Task: estimate the PET-OMat-S (machine-learned potential) result for Co2Fe3 [No. 139] ((001) in-plane biaxial strain of +1.5%).
Answer: volume per atom 11.7 Å³/atom

Task: estimate the r2SCAN meta-GGA result for H6HgSr2 [No. 139].
Answer: volume per atom 13.0 Å³/atom

Q: What does DFT (PBE) give for CrMnO6Y2 [No. 187] ((10-10) in-plane biaxial strain of -1.2%)?
A: The volume per atom is 12.6 Å³/atom.

Q: What does PBE+D3(BJ) give for NbS7SeW3 [No. 6] (+1% uniaxial strain parallel to [100])?
A: The volume per atom is 18.0 Å³/atom.

Task: estimate the rev-vdW-DF2 result for HfS2Se2Ti [No. 156].
Answer: volume per atom 21.8 Å³/atom

Task: estimate the DFT (PBE) result for Al2NP [No. 156] ((10-10) in-plane biaxial strain of -1.5%).
Answer: volume per atom 15.0 Å³/atom

Q: What does EAM (force field) give for WMoAl10 [P312] (at 16 GPa)?
A: The volume per atom is 14.7 Å³/atom.

Q: What does DFT (PBE) give for RhHgPb4 [I422] (+1.5% uniaxial strain along [100])?
A: The volume per atom is 26.2 Å³/atom.